Zn5Pd7Y (Imm2) by DFT (r2SCAN) → mean Y Bader volume 14.8 Å^3, mean Pd Bader volume 17.8 Å^3, mean Zn Bader volume 11.9 Å^3
PaCs2I5Cl (I4mm) by r²SCAN+rVV10 → mean Cs Bader volume 42.1 Å^3, mean Pa Bader volume 21.5 Å^3, mean I Bader volume 51.5 Å^3, mean Cl Bader volume 38.3 Å^3
SnP4O12 (C2/c) by DFT (r2SCAN) → mean Sn Bader volume 9.3 Å^3, mean P Bader volume 2.8 Å^3, mean O Bader volume 15.0 Å^3
InZn2Au4 (R-3m) by DFT (r2SCAN) → mean Au Bader volume 21.9 Å^3, mean Zn Bader volume 11.7 Å^3, mean In Bader volume 16.6 Å^3